Simulation summary

Task: estimate the r2SCAN result for the (100) surface of SrIn2Bi (Pmmn) (9.7 Å film).
Answer: mean NN distance 3.152 Å, z_max − z_min of the slab's atomic positions 7.455 Å and minimum distance between any two atoms 3.003 Å

Q: What does r2SCAN give for a (100)-oriented Zn2AgPd8 surface (C2/m) (6.5 Å thin film)?
A: The mean NN distance is 2.594 Å, the z_max − z_min of the slab's atomic positions is 5.399 Å and the minimum distance between any two atoms is 2.501 Å.

Q: What does PBEsol give for a (100) thin film of SnZnCo (around 10 Å in thickness, indices relative to the ordered structure's axes, outermost Co exchanged for Fe)?
A: The mean NN distance is 2.447 Å, the vertical distance between the top and bottom atoms is 8.783 Å and the shortest interatomic distance between a substituted site and the remainder of the film is 2.397 Å.

Task: estimate the HSE06 result for a (001)-oriented α-cristobalite beryllium fluoride surface (6.6 Å thin film).
Answer: mean NN distance 1.484 Å, z_max − z_min of the slab's atomic positions 5.632 Å and minimum distance between any two atoms 1.400 Å

Task: estimate the r2SCAN result for the (110) surface of TiNi4Al5 (P4/mmm) (8.0 Å film).
Answer: mean NN distance 2.453 Å, z_max − z_min of the slab's atomic positions 6.288 Å and minimum distance between any two atoms 2.356 Å

Task: estimate the HSE06 result for the (010) surface of Cd4HgS4Se (Imm2) (4.2 Å film).
Answer: mean NN distance 2.472 Å, z_max − z_min of the slab's atomic positions 3.103 Å and minimum distance between any two atoms 2.454 Å

Q: What does r2SCAN give for a (100)-oriented ordered Cd0.2Hg0.8Te surface (I-4m2) (9.2 Å thin film)?
A: The mean NN distance is 2.781 Å, the z_max − z_min of the slab's atomic positions is 7.547 Å and the minimum distance between any two atoms is 2.768 Å.

Q: What does r2SCAN give for the (110) surface of Tl2RuCl2Br4 (C2/m) (22.6 Å film)?
A: The mean NN distance is 2.624 Å, the z_max − z_min of the slab's atomic positions is 20.56 Å and the minimum distance between any two atoms is 2.290 Å.